First-principles data

Ga2BN2P (space group Imm2), (100) surface, 8.0 Å film by DFT-HSE06 → calculated band gap 2.34 eV
Pd8Te, (110) film, about 12 Å thick, with Ni for the outermost Pd by DFT-HSE06 → net magnetic moment 0.35 μB/atom
Y-Ir-Ni compound Y2IrNi (space group P2_1/m, #11), (010) face, thickness t = 8.1 Å by r2SCAN+rVV10 → surface energy 1.71 J/m2
AuCu2Zn (space group I-4m2), (100) surface, 7.5 Å film by DFT-PBEsol → density of states within about 0.2 eV of the Fermi level 0.297 states/eV per atom
Mg-Ag-Zn compound MgAgZn2 (space group I-4m2, #119), (100) face, thickness t = 4.1 Å by MGGAC → work function 3.81 eV
Ca2Cu4Ga3Si (calcium copper gallium silicide) (space group P-4m2, #115) by DFT-HSE06 → density of states within about 0.4 eV of the Fermi level 0.338 states/eV per atom
LaNi2BiAs (lanthanum nickel bismuth arsenide) (space group P4/nmm, #129), (100) face, thickness t = 8.8 Å by WC (remark: doubtful: it includes the strain energy of another functional's geometry) → surface energy 0.92 J/m2
Au-In compound Au2In, thin film exposing the (101) face, ca. 9 Å thick, outermost indium exchanged for bismuth by DFT-PBEsol → mean distance to the nearest neighbour 2.782 Å, height between the outermost atoms 7.770 Å, distance from a replaced site to the nearest atom of the rest of the film 2.800 Å
Cs2HgF4 (cesium mercury fluoride) (space group I4/mmm, #139) by SevenNet-l3i5 (machine-learned potential) → formation energy -2.25 eV/atom
RuGa (space group P4/mmm), In substituting for Ga, under -1.5% of biaxial strain in the (001) plane, 6.25% In by DFT-PBEsol → density of states within about 0.4 eV of the Fermi level 0.825 states/eV per atom
Fr2CdTe2 (francium cadmium telluride) (space group Ibam, #72), substitutional indium on the cadmium site, substitution level 1/6 by GAM (remark: doubtful: it includes the strain energy of another functional's geometry) → substitution energy 0.71 eV
CaMgGe (calcium magnesium germanide) (space group Pnma, #62), substitutional phosphorus on the germanium site, substitution level 1/8 by OFR2 (remark: doubtful: it includes the strain energy of another functional's geometry) → substitution energy -0.53 eV
Ti-Cu-Al compound TiCuAl2 (space group P1, #1), neutral copper antisite on the aluminum site (next to 9 Al and 3 Cu), 36 atoms per supercell, pure elements as reference by rev-vdW-DF2 (remark: doubtful: it includes the strain energy of another functional's geometry) → formation energy 0.17 eV
Sc6N5 (scandium nitride) (space group C2/m, #12), neutral vacant nitrogen site (site 3 of 3), 33-atom host supercell, Sc-rich regime by DFT-PBEsol → formation energy 0.07 eV
SnTe3 (tin telluride) (space group P4/nmm, #129), (100) face, thickness t = 8.8 Å by DFT (LDA) (remark: doubtful) → density of states within about 0.2 eV of the Fermi level 0.411 states/eV per atom
Sc2Ag2SnS6 (scandium silver tin sulfide) (space group C2/m, #12), (010) face, thickness t = 5.6 Å by r2SCAN+rVV10 → calculated smallest direct gap 1.338 eV
CdIn7Se8 (space group Pm), middle pair by PET-OMat-S+D3(BJ) (machine-learned potential) → interaction energy of the pair (negative for attraction) 0.457 eV
Pd5Zn2Si (palladium zinc silicide) (space group Pbam, #55) by DFT-PBEsol → density of states within about 0.4 eV of the Fermi level 0.273 states/eV per atom, shear modulus (Hill average) 63.79 GPa, Young's modulus (Hill average) 171.4 GPa, Poisson's ratio (Hill average) 0.343, longitudinal speed of sound in a polycrystal 5.074 km/s, transverse speed of sound in a polycrystal 2.479 km/s
B20 NiSi (space group P213), (001) surface, 6.7 Å film by DFT-PBEsol → work function 4.69 eV; vs measured: NiSi (Pnma): work function 4.82 eV
TaNb3As2P2 (space group Cm), (010) surface, 5.1 Å film by PET-OMat-S (machine-learned potential) → surface energy 2.35 J/m2
Ga3AlAs4 (gallium aluminum arsenide) (space group P2_1, #4), neutral gallium antisite on the arsenic site (site 4 of 4), 64 atoms per supercell, pure elements as reference by DFT-PBEsol → formation energy 1.12 eV
cubic perovskite KUO3, substitutional titanium on the uranium site, substitution level 1/7 by DFT-PBEsol → net spin moment of the cell 5 μB, largest spin moment on one atom 0.703 μB
CsKNa2Te2 (cesium potassium sodium telluride) (space group P-3m1, #164), (10-10) face, thickness t = 18.5 Å by AM05 → ionization energy 3.67 eV
Ti-Ni-Cu compound Ti2Ni3Cu3 (space group R32, #155) by DFT (LDA) (remark: doubtful: it includes the strain energy of another functional's geometry) → formation energy -0.28 eV/atom